Simulation summary

1. trigonal Hf2ZrSiC4 (11-20) surface [P3m1], 7.0 Å thick film: GGA-PBEsol conduction band minimum below the vacuum level 2.85 eV
2. RbAu2AsS4 [I222], (010) surface, 11.8 Å film: vdW-DF-C09 conduction band minimum below the vacuum level 3.97 eV
3. trigonal K6O2Se (11-20) surface [P-31m], 13.8 Å thick film: vdW-DF2 conduction band minimum below the vacuum level 2.11 eV
4. Sc2Te3 [R-3], (10-10) surface, 8.1 Å film: HISS conduction band minimum below the vacuum level 4.39 eV
5. monoclinic Sn5S6 (110) surface [C2/m], 11.8 Å thick film: r²SCAN (remark: doubtful: the cells may differ in a second way, such as a distortion that only some of them made, so their differences needn't come from the stated change) conduction band minimum below the vacuum level 4.30 eV
6. monoclinic WMoS3Se [Cm], sheet, 3L: r2SCAN+D3(BJ) (remark: doubtful) conduction band minimum below the vacuum level 5.20 eV
7. Mo2SSeTe2 [C2/m], sheet, 2 layers: r2SCAN+D3(BJ) conduction band minimum below the vacuum level 3.52 eV
8. rhombohedral MgPb3S2Se2 (11-20) surface [R3m], 6.2 Å thick film: HSE conduction band minimum below the vacuum level 3.73 eV